When an O atom (bonded to 1 In, 1 Ga and 2 Zn; 3.90 Å from the defect) at an O vacancy (charge 0; the missing O was bonded to 1 In, 2 Ga and 1 Zn; nearest metals Ga at 1.6 Å, Ga at 1.7 Å, Zn at 1.8 Å, In at 2.8 Å and Ga at 3.2 Å) in amorphous multicomponent oxide with In, Ga and Zn cations in a mole ratio of 1:3:6 is calculated with HSE06 on r²SCAN geometries (remark: such values missed their lab check; a learned potential made the glass), the ¹⁷O quadrupole coupling constant (C_Q) is 3.87 MHz.
When Si diffusing through the bulk of bcc Mo is calculated with RPBE (remark: the same calculation in r2SCAN missed its lab check), the vacancy-mediated migration barrier of substitutional Si on Mo sites, as an Si–vacancy pair is 1.19 eV.
When an S atom (in C2H5S; bonded to C, and to 3 W of the surface) of the adsorbed product of the step EtSH → SEt* + H* (EtSH dissociates at a bond to H) on bare W(110) slab (surface coverage 0.88 nm⁻²) is calculated with PBEsol ΔSCF on r²SCAN+rVV10 geometries (remark: not checked against measurements; the product may have lower forms), the core-level S 2p3/2 binding-energy shift (relative to S bonded to H and C in gaseous EtSH, after adding the adsorbate-free surface's work function) is -1.32 eV.
When the gas-phase dissociation VMe2⁺ (rearranged) → VMe⁺ + CH3 is calculated with ωB97M-V//ωB97X-D3(BJ) (remark: not checked against measurements; a structure keeps a stray imaginary mode), the dissociation energy (T = 0 K) is 2.68 eV.
We ran LAK on r²SCAN geometries on a Zn atom (neighbours O at 1.94, 1.95 and 2.06 Å; nearest metal Zn at 2.85 Å; 1.8 Å from the defect) at an O vacancy (charge +1; the missing O was bonded to 1 In, 1 Ga and 2 Zn; nearest metals Ga at 1.7 Å, Zn at 1.8 Å, Zn at 2.0 Å, In at 2.6 Å and Zn at 3.3 Å) in amorphous multicomponent oxide with In, Ga and Zn cations in a mole ratio of 5:1:6 (remark: a learned potential made the glass; this form is never the stable one in HSE06) and found that its local s spin magnetization inside the PAW sphere is 0.024 electrons, its atomic p spin population (PAW sphere) is 0.036 electrons and its on-site d spin population (PAW sphere) is 0.011 electrons.
We ran ωB97M-V on the gas-phase reaction BHBr2 → BBr + HBr and found that its magnitude of the imaginary vibrational wavenumber at the saddle point is 584 cm⁻¹, its dTS(B-H), breaking bond is 1.429 angstrom, its dTS(B-Br), breaking bond is 2.849 angstrom and its d(Br–H) at the transition state for the incipient bond is 1.646 angstrom.
We ran transition-state theory on rev-vdW-DF2//r²SCAN+rVV10 on the reaction N-H* + SiMe3(NMe2) → N-SiMe3* + HNMe2 (SiMe3(NMe2) = (dimethylamino)trimethylsilane) on amorphous Si3N4 surface with 4.3 NH2 nm⁻² and 4.3 NH nm⁻² (supercell area 1.16 nm², p_gas = 10 Pa) (remark: not checked against measurements; its edge-sharing tetrahedra may be unusually reactive; one patch of a glass that a learned potential made; the slab has a lower form) and found that its −kB d ln k_des/d(1/T) of the gaseous product at 250 °C is 0.34 eV and its log10(k_des/s⁻¹) of the gaseous product at 250 °C is 12.8.
When vacant O site near the boundary between non-crystalline Al2O3 and non-crystalline SiO2 (d = 5.4 Å from interface 2 into a-Al2O3, local coordination 2 × Al) is calculated with HISS (remark: one site in one model; a nearby site is lower; a lower state of another sort isn't counted; includes a wider rearrangement of the stack; not converged with the cell's size; a lower structure may be missing; the same calculation in HSE06 missed its lab check), the U_eff = E(q+1) + E(q−1) − 2E(q) at q = +1 is -1.58 eV.
We ran HSE06 on r²SCAN geometries on an O atom (bonded to 2 Ga and 1 Zn; 3.42 Å from the defect) at interstitial H (charge -1; as a hydroxyl; nearest metals Ga at 2.4 Å, Ga at 2.6 Å, Ga at 2.6 Å, Ga at 2.8 Å and Zn at 2.8 Å) in amorphous gallium-zinc oxide (5:1 Ga:Zn) (remark: such values missed their lab check; a learned potential made the glass; it may ionize in a larger cell; metals trap two of the electrons, and in HSE06 such forms are almost never as stable as charge +1; includes a lasting rearrangement of the glass) and found that its ¹⁷O quadrupole coupling constant (C_Q) is 5.24 MHz.
We ran r²SCAN on r²SCAN+rVV10 geometries on the reaction B-C + H2O → B-OH + H-C of one molecule with one B-C bond in amorphous SiBCN network in which 8% of the atoms are hydrogen (simulation cell Si28B24N54C8H10) (arithmetic mean across 3 typical bonds) (remark: the same calculation in r2SCAN+rVV10 missed its lab check on reaction energies; the glass is a bond-switching model; this glass's gap and easiest reactions may be those of defects; many such bonds gave no path) and found that its ΔEr with respect to the isolated gas molecule and the empty glass host (exothermic if < 0) is -0.09 eV.
We ran harmonic free energies on RPBE//rev-vdW-DF2 on a layer of adsorbed N atoms on Mo/Si-terminated tetragonal MoSi2(110) (surface cell area 1.25 nm²) (remark: not checked against measurements; rough, and ignores reactions) and found that its equilibrium θ under N2 (10 Pa, 300 °C) is 0.8 per nm² and its equilibrium θ under N2 (10 Pa, 400 °C) is 0.8 per nm².
When EtNH2 adsorbed on α-cristobalite SiO2(101) with 2.4 OSiMe3 and 2.4 OH per nm² (adsorbed without dissociation, 0.61/nm²) is calculated with HSE06-D3//r²SCAN+rVV10 (remark: not checked against measurements; distant slab atoms move, so it may depend on the cell's size; one of several forms of this termination), the Ead (negative values indicate attraction to the surface) is -0.84 eV.
We ran HSE06 on r²SCAN+rVV10 geometries on non-polar orthorhombic (Pbcn) HfO2 with Fe on 6.25% of the cation sites and compensating vacancies on 1.56% of the O sites (stress-free, one quasi-random Hf30Fe2O63 cell) (remark: not checked against measurements) and found that its energy difference from the polar Pca2_1 phase, E − E(Pca2_1) is 0.0 meV per formula unit.
When the band of the skeletal bend at Ti bonded to two F and four O (mixed with the symmetric Ti-F stretch of F bonded to two Ti; motion of the slab's own bonds; 3 modes per cell) on fluorinated rutile TiO2(110), with 5.2 terminal F and 5.2 bridging F per nm² (cell area 1.1 nm²) is calculated with DFT (PBEsol) (remark: not checked against measurements; one of several forms of this termination; less sure, as it couples to atoms that were held; rough, from few k-points), the per-cell infrared absorption intensity summed over x and y in the surface plane is 2.0 km/mol.
When Li on Si's site in 4H-SiC (P63mc) (4H polytype, quasi-cubic (k) Si site, charge -3, no free-carrier scattering, 1e20 defects/cm³) is calculated with HSE06 (partly with r²SCAN force constants) + T-matrix and Boltzmann transport (remark: the same calculation in r2SCAN missed its lab check on dopants that give free carriers; the defect's scattering is probably a little low), the mean defect scattering rate of 2 THz phonons is 0.18 ns⁻¹, the mean defect scattering rate of 3 THz phonons is 0.89 ns⁻¹, the mean defect scattering rate of 4 THz phonons is 2.7 ns⁻¹, the mean defect scattering rate of 6 THz phonons is 14 ns⁻¹, the mean defect scattering rate of 8 THz phonons is 62 ns⁻¹ and the mean defect scattering rate of 12 THz phonons is 69 ns⁻¹.
When an ordered monolayer of the alcohol C18H38O (R-OH → RO* + ½ H2, R = octadecyl) on adsorbate-free Ru(0001) surface (surface density 5.29 molecules per nm², 1 in each cell) is calculated with rev-vdW-DF2 (remark: this kind of calculation missed its lab check), the adlayer thickness from the outermost atom of the uncoated surface to that of the adsorbates, disregarding hydrogen is 24.4 angstrom.